Calculated properties

Calculations on a neutral Si vacancy (site 1 of 3) in MoSiC2 [P1] (24-atom cell) with LDA yield a density of states within about 0.4 eV of the Fermi level of 0.451 states/eV per atom.

With HSE, we obtain for iron substituting for bismuth (FeBi) (3-fold site) in laitakarite (Bi$_4$Se$_3$) [R$\bar{3}$m] (x_Fe = 6.25%) (remark: doubtful: the moment doesn't fit the electron count, so bands are partly filled on this k-mesh) a calculated gap between filled and empty levels of 0.000 eV, a net spin moment of the cell of 2.75 μB and a largest spin moment on one atom of 3.405 μB.

Calculations on sodium substituting for titanium (NaTi) in intermetallic TiPd$_2$ [I4/mmm] (1 in every 9 substituted) with optB88-vdW (remark: doubtful: it includes the strain energy of another functional's geometry) yield a substitution energy of 2.5 eV.

With LDA, we obtain for Ca$_2$SiGeO$_6$ [Fm$\bar{3}$m] a bulk modulus of 229 GPa.